| compound | space group | case | theory | remark | result | lab value |
|---|---|---|---|---|---|---|
| L12 Pt3Ag | Pm-3m | - | optB88-vdW | doubtful | mixing enthalpy (reference states: Pt and Ag, both in space group Fm-3m) 45.79 meV atom⁻¹ | - |
| orthorhombic TaWCSi | Pmm2 | - | GGA-PBEsol | without LO-TO splitting | highest optical phonon frequency at Γ 669 1/cm | - |
| half-Heusler HfPtGe | F-43m | - | PET-MAD-S 1.6+D3(BJ) (machine-learned potential) | - | bulk elastic modulus 163 GPa | - |
| Sc2GaN3 | P-3m1 | - | HSE | - | calculated bandgap energy 1.88 eV | - |
| galena (PbS) | Fm-3m | - | GGA-PBEsol | - | bulk elastic modulus 60 GPa | bulk modulus 62 GPa (cubic, 293 K, polycrystal average from single-crystal data) |
| trigonal ordered Sc0.5Al0.5N | P3m1 | - | GW (G0W0 from PBE) | - | calculated bandgap energy 4.31 eV | - |
| NbTiN2 | P4/nmm | - | PW91 | doubtful: it includes the strain energy of another functional's geometry | E_form -1.31 eV/atom | - |
| vacancy-ordered double perovskite SnCs2Cl6 | - | - | r²SCAN | - | cell length a 10.46 Å; ρ 3.463 g/cm³; average nearest-neighbor distance 2.732 Å | a = 10.381 Å (cubic) |
| Heusler ScPd2Al | Fm-3m | - | GGA-PBEsol | - | C44 58.05 GPa; Voigt-Reuss-Hill Poisson ratio ν_VRH 0.368; longitudinal acoustic velocity (polycrystalline average) 5.178 km s⁻¹; v_t (polycrystal) 2.369 km s⁻¹; Debye temperature (elastic) 317.6 K | - |
| ScAuGe | P63mc | -3% biaxial strain in the (0001) plane | GGA-PBEsol | - | strain energy 30.04 meV atom⁻¹; mean biaxial stress (tension positive) -9.093 GPa | - |
| hexagonal ordered Zr0.5Ti0.5N | P-6m2 | - | r²SCAN | - | E_form -1.80 eV/atom | - |
| tetragonal Mg4Sc | I4/m | - | LDA | - | E_form 0.03 eV/atom | - |
| trigonal WTiC | P3m1 | - | GGA-PBEsol | doubtful | bulk resistivity at room temperature 66.6 uOhm cm | - |
| B2 RuHf | Pm-3m | - | optB88-vdW | - | DOS near E_F (about ±0.2 eV) 0.247 states/eV per atom; average Fermi velocity 6.733 10⁵ m/s | - |
| tetragonal ordered Ge0.25Si0.75 | P-4m2 | +3.6% biaxial strain parallel to (110) | GGA-PBEsol | - | Hill shear modulus 54.81 GPa; modulus of elasticity (Hill average) 131.1 GPa; strain energy 24.37 meV atom⁻¹; mean biaxial stress (tension positive) 4.999 GPa; Voigt-Reuss-Hill Poisson ratio ν_VRH 0.196; longitudinal acoustic velocity (polycrystalline average) 6.912 km s⁻¹ | - |
| zinc blende GaP | F-43m | -1.2% biaxial strain parallel to (001) | revPBE | - | electron effective mass m* 0.32 mₑ | GaP (F-43m): electron mass 0.25 m_e (n-type, cyclotron mass, B along [100], pulsed-field cyclotron resonance) |